DFT results

Compound & Symmetry & System & Method & Remark & Result \\
\hline
diamond cubic Si & Fd-3m & Rh on Si's site, net spin 0 μB at charge +1 and 1 μB at charge 0 & HISS & - & mass-weighted atomic displacement between the relaxed +1 and 0 charge states 2.37 amu^½ Å; peak atomic displacement for the +1/0 charge-state pair 0.15 Å \\
hafnium zirconium oxide (HfZrO$_{4}$) & Pc, No. 7 & point defect v$_\text{O}$, at an O site coordinated by 2 Hf and 2 Zr (mean distance 2.19 Å), magnetic moment 1 μB in charge state -1 and 0 μB in charge state -2 & HISS & - & mass-weighted atomic displacement between the relaxed -1 and -2 charge states 2.00 amu^½ Å; peak atomic displacement for the -1/-2 charge-state pair 0.11 Å \\
InGaZnO4 & P2/m & vacancy of Ga, with its cations ordered, net spin 1 μB at charge 0 and 0 μB at charge -1 & hybrid DFT (HSE06) & one charge is never the lowest (negative U); the same atoms are lower as another defect & mass-weighted atomic displacement between the relaxed 0 and -1 charge states 4.27 amu^½ Å; peak atomic displacement for the 0/-1 charge-state pair 0.34 Å \\
α-quartz SiO$_{2}$ & P3$_{2}$21, No. 154 & point defect Re$_\text{Si}$, μ$_{tot}$(q = 0) = 1 μB, μ$_{tot}$(q = -1) = 2 μB, q = -1 in a metastable atomic configuration & HISS & - & mass-weighted atomic displacement between the relaxed 0 and -1 charge states 3.14 amu^½ Å; peak atomic displacement for the 0/-1 charge-state pair 0.34 Å \\
beta-Si3N4 & P63/m & interstitial Ir, net spin 2 μB at charge +1 and 1 μB at charge 0 & DFT (r2SCAN) & - & mass-weighted atomic displacement between the relaxed +1 and 0 charge states 8.30 amu^½ Å; peak atomic displacement for the +1/0 charge-state pair 0.57 Å \\
zinc-blende GaAs & - & point defect Pt$_\text{Ga}$, spin-polarized, total moment 2 μB at charge state +1 and 3 μB at charge state 0 & HISS & the spin is unsure & mass-weighted atomic displacement between the relaxed +1 and 0 charge states 2.02 amu^½ Å; peak atomic displacement for the +1/0 charge-state pair 0.08 Å \\
4H-SiC & - & point defect Cu$_\text{Si}$, Si(h) site, total magnetization 1 μ_B (q = -2) and 0 μ_B (q = -3) & HISS & - & mass-weighted atomic displacement between the relaxed -2 and -3 charge states 0.52 amu^½ Å; peak atomic displacement for the -2/-3 charge-state pair 0.06 Å \\
wurtzite ZnO & - & point defect Pd$_\text{Zn}$, spin-polarized, total moment 2 μB at charge state +2 and 3 μB at charge state +1 & DFT (r2SCAN) & one charge would lose its carrier to a band & mass-weighted atomic displacement between the relaxed +2 and +1 charge states 6.70 amu^½ Å; peak atomic displacement for the +2/+1 charge-state pair 0.85 Å \\
monoclinic HfO2 & P21/c & interstitial Li, net spin 0 μB at charge +1 and 1 μB at charge 0 & DFT (r2SCAN) & one charge is never the lowest (negative U) & mass-weighted atomic displacement between the relaxed +1 and 0 charge states 2.00 amu^½ Å; peak atomic displacement for the +1/0 charge-state pair 0.17 Å \\
monoclinic Ga$_{2}$O$_{3}$ & - & point defect Hg$_\text{Ga}$, Ga site, CN = 6 (O), d$_{avg}$ = 2.00 Å, M = 1 μB (q = 0), 0 μB (q = -1) & HISS & - & mass-weighted atomic displacement between the relaxed 0 and -1 charge states 3.25 amu^½ Å; peak atomic displacement for the 0/-1 charge-state pair 0.21 Å \\
zinc-blende InP & F$\bar{4}$3m, No. 216 & point defect H$_\text{i}$, μ$_{tot}$(q = 0) = 1 μB, μ$_{tot}$(q = -1) = 0 μB, q = 0 in a metastable atomic configuration & DFT (r2SCAN) & one charge is never the lowest (negative U) & mass-weighted atomic displacement between the relaxed 0 and -1 charge states 5.11 amu^½ Å; peak atomic displacement for the 0/-1 charge-state pair 0.50 Å \\
α-Al$_{2}$O$_{3}$ & R$\bar{3}$c, No. 167 & point defect Ru$_\text{Al}$, spin-polarized, total moment 0 μB at charge state -1 and 1 μB at charge state -2 & DD-r2SCAN & one charge is never the lowest (negative U) & mass-weighted atomic displacement between the relaxed -1 and -2 charge states 1.71 amu^½ Å; peak atomic displacement for the -1/-2 charge-state pair 0.23 Å \\
zinc-blende SiGe & F-43m & Ga on Si's site next to a vacancy of Si, an ordered alloy, net spin 1 μB at charge -2 and 0 μB at charge -3 & HISS & the same atoms are lower as another defect; the pair isn't bound at some charges & mass-weighted atomic displacement between the relaxed -2 and -3 charge states 2.38 amu^½ Å; peak atomic displacement for the -2/-3 charge-state pair 0.13 Å \\
A-La$_{2}$O$_{3}$ & - & point defect v$_\text{La}$, spin-polarized, total moment 1 μB at charge state -2 and 0 μB at charge state -3 & hybrid DFT (HSE06) & one charge is never the lowest (negative U) & mass-weighted atomic displacement between the relaxed -2 and -3 charge states 3.97 amu^½ Å; peak atomic displacement for the -2/-3 charge-state pair 0.29 Å \\
wurtzite GaN & - & point defect Si$_\text{N}$, μ$_{tot}$(q = +2) = 1 μB, μ$_{tot}$(q = +1) = 2 μB, q = +2 in a metastable atomic configuration & DD-r2SCAN & one charge is never the lowest (negative U); the same atoms are lower as another defect & mass-weighted atomic displacement between the relaxed +2 and +1 charge states 1.75 amu^½ Å; peak atomic displacement for the +2/+1 charge-state pair 0.14 Å \\
an O vacancy near the interface of amorphous SiO2 on amorphous InGaZnO4 (model 2) & - & 5.5 Å into the amorphous InGaZnO4 from interface 2, at a site bonded to 3 Ga + 1 In & hybrid DFT (HSE06) & one site in one model; one charge is only metastable; the glass itself may hold the carrier; not converged with the cell's size; a lower structure may be missing; this method missed its lab check; includes rebonding & ΔQ between the relaxed geometries of charge states +2 and 0 18.8 amu^½ Å \\
m-ZrO$_{2}$ & - & point defect Rh$_\text{Zr}$, spin-polarized, total moment 3 μB at charge state +2 and 2 μB at charge state +1 & HISS & the same atoms are lower as another defect & mass-weighted atomic displacement between the relaxed +2 and +1 charge states 2.61 amu^½ Å; peak atomic displacement for the +2/+1 charge-state pair 0.14 Å \\